DFT-PBEsol predicts that trigonal Sc₂InN₃ (space group P3̄m1) (uniaxial strain ε = -0.5% along [0001]) (remark: without LO-TO splitting) has a highest Γ-point phonon frequency of 617 cm^-1.
optB86b-vdW predicts that rhombohedral Cd₃BeSeTe₃ (space group R3m) (remark: doubtful: it includes the strain energy of another functional's geometry) has an E_form of -0.38 eV atom⁻¹.
DFT-r2SCAN gives trigonal ordered Ga₀.₅In₀.₅As₀.₅Sb₀.₅ (space group P3m1) (+0.75% (112̄0) biaxial strain) an εzz (z normal to the (112̄0) plane) of -0.520 %.
DFT-r2SCAN gives BaScGeF (space group P4/nmm) an E_form of -2.06 eV atom⁻¹.